a free-standing Hf0.5Zr0.5O2 slab (parent phase: monoclinic P21/c, orientation: (001), cation layers: 6) (ordering: alternating Hf/Zr planes, cell: 2×1, adsorbates: none) was studied in r²SCAN+rVV10 (remark: not checked against measurements), where its mean bond length of O bound to 2 cations (at the face with the lower vacuum level) equals 2.03 Å, its mean Bader charge of O bound to 2 cations (at the face with the lower vacuum level) equals -1.28 e, its mean bond length of O bound to 3 cations (at the face with the lower vacuum level) equals 2.06 Å, its mean Bader charge of O bound to 3 cations (at the face with the lower vacuum level) equals -1.28 e, its mean bond length of O bound to 4 cations (at the face with the lower vacuum level) equals 2.24 Å and its mean Bader charge of O bound to 4 cations (at the face with the lower vacuum level) equals -1.37 e.